(110) IrAgCs$_{2}$Cl$_{6}$ surface in #225, 14.2 Å thin film by r2SCAN+SOC (remark: doubtful: it includes the strain energy of another functional's geometry) → surface energy per unit area 0.28 J/m²
PaP2 in P4/nmm, neutral P vacancy (8-fold site), 24-atom cell, P-rich by LDA+SOC (remark: doubtful: it includes the strain energy of another functional's geometry) → defect formation energy 2.02 eV
Sc3Se in Cmcm, (001) surface, 12.7 Å film by r2SCAN+D3(BJ)-ATM+SOC → N(E) within ~0.2 eV of E$_{F}$ 1.119 states/eV per atom
(11$\bar{2}$0) CuPt$_{2}$Co$_{4}$ surface in #166, 5.2 Å thin film by r2SCAN → magnetization M 1.21 Bohr magnetons per atom
Zr2Ge in P-62m, (10-10) surface, 6.4 Å film by HSE06 → theoretical band-gap energy 0.00 eV
Au$_{2}$LaGe$_{2}$ in #139, neutral $\mathrm{Vac_{Au}}$, 25-atom supercell, referenced to the pure elements by mBEEF (remark: doubtful: it includes the strain energy of another functional's geometry) → defect formation energy 0.85 eV
ordered CdS$_{0.5}$Te$_{0.5}$ in #122 by HSE06 → V/N 30.0 Å^3/atom
(101) CuAg$_{9}$ surface in #83, 10.1 Å thin film by LDA (remark: doubtful: the cell, or its vacuum, may be too small for this result) → work function Φ 4.30 eV
WHfO$_{5}$ in #9, $\mathrm{Nb_{W}}$, 1 in every 4 substituted by r2SCAN → a 12.99 angstrom, b 4.907 angstrom, unit cell dimension c 5.610 angstrom, average distance from the dopant site to its 6 nearest neighbors 2.024 angstrom, per-atom volume change ΔV/V$_{0}$ 0.187 %
ordered Ge$_{0.5}$Sn$_{0.5}$O$_{2}$ in #14 by PBEsol → average electron effective mass 0.19 mₑ
Bi$_{2}$GaZr$_{6}$ in #189 by r2SCAN → E$_{f}$ -0.54 eV/atom
Fe5Pt5Pd2, (100) film, about 12 Å thick (on the ordered crystal's own axes), with Ni for the outermost Fe by HSE06 → N(E) within ~0.2 eV of E$_{F}$ 0.403 states/eV per atom, near-E$_{F}$ spin polarization -32.25 %, largest local spin magnetic moment μ$_{spin}$ 3.625 Bohr magnetons
CdHg4SSe4 in I-4m2, (100) surface, 8.6 Å film by LDA (remark: doubtful: it includes the strain energy of another functional's geometry) → surface energy per unit area 0.32 J/m²
Al$_{3}$PdRh$_{2}$Zr$_{3}$ in #189 by r2SCAN+SOC (remark: doubtful: it includes the strain energy of another functional's geometry) → E$_{f}$ -0.90 eV/atom
MgAg2Cu in I4/mmm, (100) surface, 8.0 Å film by TM (remark: doubtful: it includes the strain energy of another functional's geometry) → surface energy per unit area 1.37 J/m²
Al$_{7}$Ag$_{5}$Y in #5, neutral $\mathrm{Vac_{Ag}}$ (next to 4 Ag and 6 Al), 26-atom supercell, referenced to the pure elements by LDA (remark: doubtful: it includes the strain energy of another functional's geometry) → defect formation energy 1.01 eV
Ti$_{4}$P$_{3}$ in #220, $\mathrm{As_{P}}$, 1 in every 12 substituted by r2SCAN → a 7.433 angstrom, average distance from the dopant site to its 8 nearest neighbors 2.624 angstrom, per-atom volume change ΔV/V$_{0}$ 0.870 %
(010) Zr$_{2}$MnIn$_{2}$S$_{6}$ surface in #12, 10.9 Å thin film by AM05 (remark: not the ground state) → magnetization M 0.45 Bohr magnetons per atom
Pd$_{4}$Te in #114 by PBEsol → stiffness matrix element C33 166.2 GPa, stiffness matrix element C44 37.73 GPa, largest normal-mode wavenumber at the simulation cell's Brillouin-zone center 228.4 cm-1, ν$_{H}$ 0.407, polycrystalline longitudinal elastic wave velocity v$_{l}$ 4.236 km/s, aggregate shear-wave velocity V$_{S}$ 1.674 km/s
(001) SnHgK$_{2}$Se$_{4}$ surface in #121, 10.4 Å thin film by HSE06 → theoretical band-gap energy 0.62 eV [observed: bulk SnHgK2Se4 (tetragonal): band gap 2.01 eV]
Sn$_{2}$AsTe in #166, $\mathrm{I_{Te}}$, 1 in every 7 substituted by rMS-RPBEl (remark: doubtful: it includes the strain energy of another functional's geometry) → energy of substitution 0.22 eV
K5PdO2I in P4/mmm, Ba substituting for K (14-fold site), 1 in 20 by PBEsol → theoretical largest energy gap near the Fermi level 0.520 eV, theoretical HOMO-LUMO energy gap ΔE$_{HL}$ 0.000 eV
V2Pd8As in P-1, Au substituting for Pd (next to 1 As), 1 in 24 by r2SCAN+D3(BJ)-ATM+SOC (remark: doubtful: it includes the strain energy of another functional's geometry) → energy of substitution 0.50 eV
Ga$_{4}$Cu$_{2}$YCa in #38 by vdW-DF3-opt1 → N(E) within ~0.2 eV of E$_{F}$ 0.323 states/eV per atom
RuZr$_{4}$N$_{2}$ in #63, $\mathrm{Hf_{Zr}}$ (next to 2 N and 2 Ru), 1 in every 16 substituted by HSE06 → N(E) within ~0.4 eV of E$_{F}$ 0.351 states/eV per atom
Sn$_{5}$Ge$_{4}$Si$_{3}$ in #156, $\mathrm{Mn_{Si}}$ (next to 3 Ge and 1 Sn), 1 in every 9 substituted by r2SCAN (remark: doubtful) → energy of substitution 0.58 eV
GeSi$_{4}$C$_{2}$ in #8, neutral $\mathrm{Vac_{Si}}$ (site 4 of 8), simulation box of 42 atoms by HSE06 → N(E) within ~0.4 eV of E$_{F}$ 0.124 states/eV per atom
HfSSe in #15, two-dimensional structure, 1-layer by rev-vdW-DF2 (remark: doubtful) → average electron effective mass 0.38 mₑ
(11$\bar{2}$0) InAuCo surface in #156, 6.7 Å thin film by vdW-DF-cx → magnetization M 0.50 Bohr magnetons per atom
In$_{4}$Au$_{8}$Zr$_{7}$Hf in #38 by r2SCAN → B$_{0}$ 137 GPa
Cs$_{3}$ClBr$_{2}$ in #164, neutral $\mathrm{Vac_{Cs}}$ (next to 3 Br and 3 Cl), 24-atom supercell, referenced to the pure elements by PBEsol+D3(BJ) (remark: doubtful: it includes the strain energy of another functional's geometry) → defect formation energy 5.25 eV
(101) Al$_{3}$NiRh$_{2}$ surface in #123, 11.2 Å thin film by HISS (remark: doubtful: it includes the strain energy of another functional's geometry) → surface energy per unit area 2.59 J/m²